Calculations on the (0 0 1) KFeSe2 surface in C2/c, monoclinic (5.2 Å thick) with DFT (PBE) (remark: not the ground state) yield a largest spin moment on one atom of 2.442 μB. Calculations on Ta3Nb3C2N4 in C2, monoclinic with BLYP yield a density of states within about 0.4 eV of the Fermi level of 0.251 states/eV per atom. Calculations on Ta2N in P-31m with DFT (r2SCAN) yield a volume of 13.3 Å³ per atom. With PBE+D3(BJ), we obtain for a sheet of HfNb3S8 in P-3m1 (1 layer) a formation energy of -1.15 eV per atom. With rSCAN, we obtain for neutral Al on the Ga site in Ga2AlAs3 in Cm, monoclinic (30-atom supercell, elemental reference states) (remark: doubtful: it includes the strain energy of another functional's geometry) a formation energy of -0.37 eV. With hybrid DFT (HSE06), we obtain for P substituting for Se (site 3 of 3) in a sheet of W2MoS3Se3 (11.1% P) an electron affinity of 5.29 eV. Calculations on delta-WN in P-6m2 with DFT (PBEsol) yield a lattice constant a of 2.840 Å and a lattice constant c of 2.884 Å. Experimentally, it has a = 2.893, c = 2.826 Å (hexagonal, WC type (Bh), possibly oxygen-containing). Calculations on a neutral Hg interstitial in HgZn4As3 in P4/mmm (32-atom cell) with WC yield a density of states within about 0.4 eV of the Fermi level of 0.245 states/eV per atom. With DFT (PBEsol), we obtain for the (1 1 0) Ru2Cu3Al5 surface in C2/m, monoclinic (4.0 Å thick) a work function of 4.57 eV. Calculations on Hg5SSe4 in R3m, rhombohedral with PET-MAD-S 1.6 (machine-learned potential) (remark: without LO-TO splitting) yield a highest zone-center phonon frequency of 239 cm⁻¹. With DFT-LDA, we obtain for TiTaAl4 in Amm2 a density of states within about 0.4 eV of the Fermi level of 0.423 states/eV per atom. With MS2, we obtain for SnGeSb2Te5 in Cm, monoclinic (remark: doubtful: it includes the strain energy of another functional's geometry) a formation energy of -0.09 eV per atom.